DFT results

| compound | case | functional | remark | ΔE$_f$ at -2% biaxial strain in the (001) plane, lowest-energy defect orientation, q = 0 [meV] |
|---|---|---|---|---|
| cubic BN | complex formed by a Mg substitutional on B and a C substitutional on N, in its lowest form at each charge | DFT-HSE06 | it may have changed its form; not checked against measurements | 662 |